Computed values

EAM (force field) gives B2 CuZr (under biaxial strain of +1.5% in the (111) plane) a strain energy of 5.491 meV atom⁻¹ and a mean in-plane normal stress in the tension-positive convention of 3.395 GPa.
PET-OMAD-S+D3(BJ) (machine-learned potential) gives YSeH (space group P-6m2, no. 187) (-1.2% strain applied along the [11-20] axis) a strain energy of 1.246 meV atom⁻¹ and a σ_uniaxial (tensile > 0) of -2.177 GPa.
MACE-MPA-0 (machine-learned potential) gives TiVO4 (space group Cmmm, no. 65) ((100) plane strained biaxially by +1.6%, remaining dimensions unchanged) a strain energy of 8.737 meV atom⁻¹ and a mean in-plane normal stress in the tension-positive convention of 7.992 GPa.
DFT-PBEsol predicts that InGaPSb (space group Pmm2, no. 25) ((100) plane strained biaxially by +2.4%, remaining dimensions unchanged) has a strain energy of 12.86 meV atom⁻¹ and a mean in-plane normal stress in the tension-positive convention of 3.100 GPa.
DFT (LDA) gives LiZnSb (space group P6_3mc, no. 186) (+1.2% strain applied along the [010] axis) a strain energy of 0.625 meV atom⁻¹, a σ_uniaxial (tensile > 0) of 0.981 GPa and an orientationally averaged effective hole mass (harmonic average) of 0.125 m_0.
PET-MAD-S 1.6 (machine-learned potential) gives TaPbSe2 (space group P-6m2, no. 187) (-3% strain applied along the [11-20] axis) a strain energy of 7.229 meV atom⁻¹ and a σ_uniaxial (tensile > 0) of -3.181 GPa.
DFT-PBEsol predicts that zircon-type ZrSiO4 (+0.75% strain applied along the [001] axis) has a strain energy of 0.645 meV atom⁻¹ and a σ_uniaxial (tensile > 0) of 2.698 GPa.
DFT-PBE gives Ge9Si (space group I-4m2) (+2.25% shear strain between [100] and [001]) a strain energy of 2.038 meV atom⁻¹ and a shear stress component of 1.214 GPa.
PET-OMAD-S (machine-learned potential) predicts that HgZnTe2 (space group R3m, no. 160) (under biaxial strain of +3% in the (0001) plane) has a strain energy of 12.99 meV atom⁻¹ and a mean in-plane normal stress in the tension-positive convention of 2.199 GPa.
PET-OMAD-S (machine-learned potential) gives zinc-blende CdTe (space group F-43m) (+1% uniaxial strain along [001], other dimensions held) a strain energy of 0.581 meV atom⁻¹ and a σ_uniaxial (tensile > 0) of 0.533 GPa.
PET-OMAD-S (machine-learned potential) predicts that TaNbN2 (space group P-6, no. 174) (+3% strain along the [0001] axis, no transverse cell relaxation) has a strain energy of 17.59 meV atom⁻¹ and a σ_uniaxial (tensile > 0) of 16.21 GPa.
PET-OMAD-S (machine-learned potential) predicts that Y3In2Al2GaN8 (space group Cm, no. 8) (+2.4% strain along the [100] axis, no transverse cell relaxation) has a strain energy of 6.505 meV atom⁻¹ and a σ_uniaxial (tensile > 0) of 7.162 GPa.